half-Heusler TaFeSb (space group F-43m), (110) surface, 6.3 Å film by DFT (r2SCAN) (remark: doubtful) -> surface energy γ 2.23 J/m²
ordered PdGe0.5Si0.5(001) surface (space group P2_1/m), t_film = 6.3 Å by DFT (PBE) -> surface energy γ 1.11 J/m²
SiO2 (silica) (space group I4_1/amd), (100) surface plane, t_film = 7.0 Å by non-SCC DFTB (tight binding) -> surface energy γ 0.81 J/m² [experiment: SiO2 (phase not stated): mean surface energy 0.287 J/m²]
CrB-type calcium monosilicide(001) surface, t_film = 7.7 Å by DFT (PBEsol) -> surface energy γ 0.93 J/m²
AlWN2(11-20) surface (space group P3m1), t_film = 7.4 Å by PET-OMat-S (machine-learned potential) -> surface energy γ 1.55 J/m²
TlBi (space group F-43m), (110) surface, 7.4 Å film by SevenNet-l3i5 (machine-learned potential) -> surface energy γ 0.17 J/m²
CsSi (cesium monosilicide) (space group Cmcm), (001) surface plane, t_film = 11.7 Å by DFT (PBEsol) -> surface energy γ 0.32 J/m²
4H-ZnS (space group P63mc), (11-20) surface, 9.6 Å film by RPBE (remark: doubtful: it includes the strain energy of another functional's geometry) -> surface energy γ 0.37 J/m²